DFT results

Compound	expt.	Method	Remark	Result
1L MoSe2 in contact with V(110)	-	r2SCAN+rVV10 with HSE06 band edges	this method failed a lab check: a barrier's change between two contacts, against spectra	electron barrier height 0.847 eV; hole barrier height 0.958 eV
interface between Cu(111) and NaF(110)	-	r2SCAN+rVV10 with HSE06 band edges	-	electron barrier height 3.75 eV
monolayer MoS2 on IrO2(110)	-	r2SCAN+rVV10 with HSE06 band edges	this method failed a lab check: a barrier's change between two contacts, against spectra	electron barrier height 1.08 eV; hole barrier height 0.997 eV
cubic ScAl3(111)/trigonal Ag2BaS2(0001) interface	-	r2SCAN+rVV10 with HSE06 band edges	this method failed a lab check: a barrier's change between two metals on one substrate	electron barrier height 0.571 eV; hole barrier height 1.42 eV
cubic Ni3Ge(110)/cubic RbMnF3(110) interface	-	r2SCAN+rVV10 with HSE06 band edges	this method failed a lab check: a barrier's change between two metals on one substrate	electron barrier height 2.85 eV; hole barrier height 2.63 eV
1L BiOCl in contact with TiS2	-	r2SCAN+rVV10 with HSE06 band edges	this method failed a lab check: a barrier's change between two contacts, against spectra	electron barrier height 1.26 eV; hole barrier height 2.28 eV
TaSi2 on Si(111)	TaSi2 on Si: Schottky barrier for electrons = 0.59 eV ((100) face, n-type Si, polycrystalline silicide), Schottky barrier for holes = 0.52 eV (p-type)	r2SCAN with HSE06 band edges	-	electron barrier height 0.487 eV; hole barrier height 0.632 eV
tetragonal TaMoN(001)/cubic BeS(100) interface	-	r2SCAN+rVV10 with HSE06 band edges	this method failed a lab check: a barrier's change between two metals on one substrate	electron barrier height 1.37 eV; hole barrier height 2.71 eV
P21/c Pt5Se4(001) on Fm-3m Na2Se(110)	-	r2SCAN+rVV10 with HSE06 band edges	this method failed a lab check: a barrier's change between two metals on one substrate	electron barrier height 1.30 eV; hole barrier height 1.64 eV
fcc Pt(111)/hexagonal BN(0001) interface	-	r2SCAN+rVV10 with HSE06 band edges	this method failed a lab check: a barrier's change between two metals on one substrate	electron barrier height 3.75 eV; hole barrier height 1.77 eV
P63/mmc Tc(0001) on P31c Si3N4(10-10)	-	r2SCAN+rVV10 with HSE06 band edges	this method failed a lab check: a barrier's change between two metals on one substrate	electron barrier height 3.79 eV; hole barrier height 2.35 eV
Pm-3m BaMoO3(110) on P21/c HfO2(10-1), fit 2	-	r2SCAN+rVV10 with HSE06 band edges	this method failed a lab check: a barrier's change between two metals on one substrate	electron barrier height 1.14 eV; hole barrier height 4.53 eV
Nb deposited on BP(001)	-	r2SCAN with HSE06 band edges	this method failed a lab check: a barrier's change between two contacts on one III–V crystal; this method failed a lab check: a barrier's change between two nitrides or other such compounds on Si or Ge	electron barrier height 0.733 eV; hole barrier height 1.21 eV
orthorhombic Ag3Sn(100)/rhombohedral RbTbSe2(10-14) interface	-	r2SCAN+rVV10 with HSE06 band edges	this method failed a lab check: a barrier's change between two metals on one substrate; 4f levels left out	electron barrier height 1.02 eV; hole barrier height 1.52 eV
PtGe2 deposited on Si(110)	-	r2SCAN with HSE06 band edges	-	electron barrier height 0.761 eV; hole barrier height 0.358 eV
Pm-3m MgPd(110) on C2/c ZnSiO3(110)	-	r2SCAN+rVV10 with HSE06 band edges	this method failed a lab check: a barrier's change between two metals on one substrate	electron barrier height 1.57 eV; hole barrier height 3.98 eV